Simulation summary

ruthenium deposition on the (10-15) face of ruthenium by thermal ALD with successive exposures to Ru(2,4-dimethylpentadienyl)(EtCp) and O3, doses: 10 Pa for 2 s then 100 Pa for 10 s, with 5 s purges, dmpd: 2,4-dimethylpentadienyl; a mean-field microkinetic model on r2SCAN+rVV10//rev-vdW-DF2 (worse than guessing on published processes) (remark: this model missed its lab check; every site acts as a step edge in the model; the precursor already loosens a ligand as it lands; the model has no sink for the precursor's carbon, so any that stays limits growth; saturation is unsure, as dense layers rebuild the surface; self-limited growth); net Ru growth per cycle (200 °C): 1.4 atoms/nm²; net Ru growth per cycle (300 °C): 1.5 atoms/nm²; net Ru growth per cycle (400 °C): 1.8 atoms/nm²